First-principles data

Compound & System & Method & Remark & Result \\
\hline
unsupported 8-cation-layer HfO$_2$ (110) slab cleaved from the monoclinic P21/c phase & 2 H$_2$O(ads) per side per cell, cell area 38 Å² & r²SCAN+rVV10 & not checked against measurements; sensitive to the arrangement of H; the k-mesh can miss a band edge & E$_{vac}$ − E$_{VBM}$ averaged over both surfaces 5.75 eV; depth of the conduction band minimum below the vacuum level, averaged over both faces 1.08 eV; theoretical E$_g$ (counting any surface states) 4.67 eV \\
Se-doped GaN (P63mc, 2.08% of N sites substituted, 9.2×10²⁰ cm⁻³) & neutral dopants arranged periodically, fixed undoped r2SCAN cell, without spin-orbit interaction & HSE06 on r²SCAN geometries & not checked against measurements & no. of mobile electrons per dopant atom 1; theoretical E$_C$ − E$_V$ of the undoped host 3.197 eV \\